DFT results

half-Heusler YPdBi, neutral Y_Bi center, 24-atom cell
functional: DFT-r2SCAN
mean outward displacement of first-shell atoms from the defect site: -0.090 Å
maximum change in position of a host atom: 0.090 Å

HfTiSe4 in C2/m, sheet, 2 layers
functional: r2SCAN+rVV10
EA: 5.5 eV

Ir5ZnAl4 in P4/mmm
functional: DFT-PBEsol
elastic constant C33: 400.1 GPa
elastic constant C44: 139.5 GPa
ν (Hill average): 0.271
longitudinal acoustic velocity (polycrystalline average): 5.465 km s⁻¹
S-wave velocity of the polycrystalline material: 3.061 km s⁻¹
elastic Debye temperature θ_D: 427.7 K

Sn3Ge8Si in P3m1, P substituting for Ge (site 4 of 8), 1 in 24
functional: DFT-r2SCAN
unit cell dimension a: 4.152 Å
c lattice constant: 20.48 Å
mean dopant-site bond length (CN = 4): 2.540 Å
relative change in volume per atom: -0.156 %

Hf4CN in I41md, (110) surface, 8.0 Å film
functional: DFT-r2SCAN
work function φ: 3.5 eV

Hf2MoPtSi2 in Pmn21, No. 31
functional: DFT-PBEsol
formation energy from the elements: -0.9 eV/atom

Y2IrNi in P21/m, No. 11
functional: DFT-HSE06
remark: doubtful: it includes the strain energy of another functional's geometry
formation energy from the elements: -0.7 eV/atom

HfTi2NbN4 in Cmmm, No. 65, Se_N center (next to 2 Hf, 2 Nb and 2 Ti), 1 in 16
functional: DFT-r2SCAN
remark: doubtful: two programs disagree under PBEsol
ΔE_sub: 4.6 eV